Compound  Symmetry  System  Theory  E_strained − E_unstrained [meV per atom]  Mean biaxial stress (tension positive) [GPa]
tetragonal CrKLiO4  I-4, No. 82  (001) plane strained biaxially by +2%, remaining dimensions unchanged  PET-MAD-S 1.6 (machine-learned potential)  2.911  1.288